With optPBE-vdW, we obtain for Ti₁₅Te₁₀Br₂ (P1̄) (pair in the far arrangement) (remark: doubtful: it includes the strain energy of another functional's geometry) a pair interaction energy E_int (negative values indicate attraction) of 0.005 eV.
Calculations on LaAu₂ZnAl₂ (P3̄m1) with DFT-PBEsol yield a c33 of 122.0 GPa, a c44 of 23.43 GPa, a ν (Hill average) of 0.355, a longitudinal sound velocity vl (polycrystalline) of 3.879 km/s, a transverse sound velocity vt of the polycrystalline aggregate of 1.839 km/s and a Debye temperature from elastic constants of 228.2 K.
With MACE-MPA-0 (machine-learned potential), we obtain for LuCu₂O₄ (I4₁/a) an atomic volume of 11 Å3/atom.
Calculations on CsRbInBr₅ (Pmmm) with B3LYP (remark: doubtful: the cell and its end members may not have kept one structure) yield an excess enthalpy over a mechanical mixture of P4/mmm Cs₂InBr₅ and P4/mmm Rb₂InBr₅ of 0.126 meV per atom.
With HISS+SOC, we obtain for the (100) surface plane of CsLi₂Sb (Pmmn) (slab thickness = 19.1 Å) an electron affinity (EA) of 2.1 eV.
With HISS, we obtain for the (101̄0) surface plane of Hf₆VAs₂ (P6̄2m) (slab thickness = 19.1 Å) a work function φ of 3.5 eV.
Calculations on Al(Ti) in ZrTiSeTe₃ (Pm) (1-in-4 replacement) with DFT-r2SCAN yield an electronic density of states near the Fermi level (within about 0.4 eV) of 0.279 states/eV per atom.
Calculations on Ge(Rh)× (site 1 of 3) in La₂Rh₄Ge₃Si (P4̄m2) (40-atom supercell, referenced to the pure elements) with vdW-DF3-opt2 (remark: doubtful: it includes the strain energy of another functional's geometry) yield a formation energy E_f of 1.4 eV.
With DFT-r2SCAN, we obtain for Cd(V) in V₂SiO₅ (I4₁/amd) (1-in-8 replacement) a net spin magnetic moment per cell of 13 Bohr magnetons and a largest on-site spin moment of 1.762 Bohr magnetons.
Calculations on In(Zn) in Rh₄ZnGe₂ (P4/mmm) (1-in-4 replacement) with DFT-HSE06 yield a substitution energy E_sub of 1.0 eV.
With r2SCAN+SOC, we obtain for the (001) surface plane of Mg₅In₂Sn₂ (C2/m) (slab thickness = 18.5 Å) a calculated band gap of 0.0 eV.
Calculations on AgSnGe₂Te₄ (P2/m) with DFT-PBEsol yield an electronic density of states near the Fermi level (within about 0.4 eV) of 0.387 states/eV per atom.
Calculations on the (001) surface plane of NbVB (I4/mmm) (slab thickness = 6.5 Å) with DFT-r2SCAN yield a mean distance to the closest neighbouring atom of 2.364 Å, an extent of the slab's atomic coordinates along the surface normal of 4.401 Å and a shortest interatomic contact of 2.341 Å.
Calculations on vanadium on the titanium site (site 2 of 2) in gamma-Ti₃O₅ (1-in-12 replacement) with DFT-PBEsol yield an electronic density of states near the Fermi level (within about 0.4 eV) of 0.639 states/eV per atom, a spin polarization near the Fermi level of -3.02 %, a net spin magnetic moment per cell of 1.472 Bohr magnetons and a largest on-site spin moment of 1.468 Bohr magnetons.
With DFT-r2SCAN, we obtain for a neutral Pd vacancy (next to 5 In and 7 Pd) in Pd2In (C2/m) (36-atom cell, Pd-rich) a formation energy E_f of 1.2 eV.
With DFT-r2SCAN, we obtain for Sb(C) (site 1 of 3) in Cu₂C₃S₃ (P1̄) (1-in-12 replacement) an electronic density of states near the Fermi level (within about 0.4 eV) of 0.268 states/eV per atom.
Calculations on ZrNiSi (P6₃mc) with v2-sregTM yield an electronic density of states near the Fermi level (within about 0.2 eV) of 0.261 states/eV per atom.
Calculations on CaIn2Bi2 (P63/mmc) with PET-OMAD-S (machine-learned potential) (remark: without LO-TO splitting) yield a highest optical phonon frequency at Γ of 171 cm^-1.
With DFT-PBEsol, we obtain for the (100) surface plane of Ag₃Sn (I4/mmm) (slab thickness = 4.2 Å) an E_surf of 0.9 J/m^2.
With DFT-PBEsol, we obtain for the (101̄1) surface plane of Ti₂Pd₂Sn (R3̄m) (slab thickness = 7.4 Å) a work function φ of 4.0 eV.
Calculations on Fe(Ge)× in ThFe₂Ge₂ (I4/mmm) (25-atom supercell, referenced to the pure elements) with AM05 (remark: doubtful: it includes the strain energy of another functional's geometry) yield a formation energy E_f of 1.9 eV.
Calculations on Al(Ti) in TiS (P6̄m2) (1-in-18 replacement) with DFT-r2SCAN yield a substitution energy E_sub of 2.9 eV.
With r2SCAN+SOC, we obtain for V(N)× (site 2 of 3) in In₃Al₂N₃As₂ (Cm) (30-atom supercell, referenced to the pure elements) (remark: doubtful: it includes the strain energy of another functional's geometry) a formation energy E_f of 2.4 eV.
Calculations on C(N) (site 7 of 8) in Hf₆ZrNbN₈ (P3m1) (4.17% C substitution) with OFR2 yield an electronic density of states near the Fermi level (within about 0.4 eV) of 0.263 states/eV per atom.
Calculations on Cu(Mo) in ZrMo₂O₈ (P3̄m1) (16.7% Cu substitution) with evGW0@r2SCAN yield a calculated largest eigenvalue gap in the neighborhood of the Fermi level of 2.121 eV and a calculated gap between the highest occupied and lowest unoccupied levels of 1.344 eV.
Calculations on Po (Pm3̄m) with DFT-HSE06 yield an electronic density of states near the Fermi level (within about 0.4 eV) of 0.532 states/eV per atom, a c44 of 2.53 GPa and a ν (Hill average) of 0.425.
Calculations on Pt₅ZnAl₂ (Cmmm) with DFT-r2SCAN yield a unit-cell parameter a of 7.348 Å, a length of lattice vector b of 7.988 Å and a c-axis length of 3.947 Å.
Calculations on the (101̄1) surface plane of Ca₄Pt₃ (R3̄m) (slab thickness = 4.1 Å) with MACE-MPA-0 (machine-learned potential) yield an E_surf of 0.6 J/m^2.
Calculations on Se(S)× (site 2 of 3) in a sheet of NbWS₃Se (36-atom supercell, referenced to the pure elements) with rev-vdW-DF2 (remark: doubtful: it includes the strain energy of another functional's geometry) yield a formation energy E_f of 0.7 eV.
Calculations on the (010) surface of Ga3NPAs (Imm2) (3.7 Å film) with AM05 yield an ionisation energy of 4.6 eV.
With GAM, we obtain for Fᵢ× in Sr₂HfTiO₆ (C2/m) (30-atom supercell, referenced to the pure elements) (remark: doubtful: it includes the strain energy of another functional's geometry) a formation energy E_f of 0.0 eV.
Calculations on V(Ti)× (site 1 of 3) in Ti₃Si₅C₈ (Pm) (32-atom supercell, referenced to the pure elements) with DFT-HSE06 (remark: doubtful: it includes the strain energy of another functional's geometry) yield a formation energy E_f of 4.1 eV.